DFT results

PBE predicts that Hf3W3Si2C4 (P3m1) has a density of states within about 0.4 eV of the Fermi level of 0.443 states/eV per atom. r2SCAN gives SnSi3Ge4 (Pmm2) (biaxial ε_∥ = -1.5%, (001) plane) a longest distance from Sn to its first shell of neighbours of 2.598 Å and a strain normal to the (001) plane of 1.102 %.